We ran HSE06 on Ca3Ga2O6 (P2_1/c) and found that its E_f is -2.48 eV per atom.

We ran revTPSS on Ti2NbMo2 (R-3m) and found that its E_f is -0.10 eV per atom.

We ran derived from AFQMC on cohesion (with the RPA's size correction) on Rb2TeS4 (C2) and found that its electron correlation contribution to the cohesive energy is 1.50 eV per atom.

When thallium carbodiimide (Tl2CN2) (P-1) is calculated with HSE06+D3, the total magnetic moment per atom is 0.00 μB per atom.

When the (211) face of ZrW2 (Fd-3m) is calculated with r2SCAN, the surface energy per unit area is 3.26 J/m2.

When C6H4BO2Br (C2/c) is calculated with r2SCAN+rVV10, the mass density is 2.06 g/cm3, the decomposition energy ΔEd (compound minus competing phases) is 245 meV per atom and the cohesion energy is 5.36 eV per atom.

When the (101) face of LiSr2GaAs2F2 (P-4m2) is calculated with r2SCAN (remark: may be polar), the surface energy per unit area is 0.76 J/m2.

We ran r2SCAN on HfTi3N (Pm-3m) and found that its mass density is 7.41 g/cm3, its decomposition energy ΔEd (compound minus competing phases) is 134 meV per atom, its cohesion energy is 5.80 eV per atom and its DOS(EF) is 0.87 per eV per atom.